Calculated properties

compound	symmetry	case	method	remark	result	experiment
rhombohedral Dy₂Fe₁₄Al₃	R3m	-	DFT (r2SCAN)	4f moments left out	net magnetic moment μ 1.81 μB per atom	-
hexagonal ScTe	P6₃/mmc	(101̄0) surface	r2SCAN+rVV10	-	surface formation energy 0.74 J m-2	-
CuMoO₄-III	-	-	r2SCAN+U	-	formation enthalpy -1.56 eV atom⁻¹	formation enthalpy = -225 kcal/mol (298 K)
tetragonal Re₃Ni₄	I4/mmm	-	DFT (r2SCAN)	-	net magnetic moment μ 0.00 μB per atom	-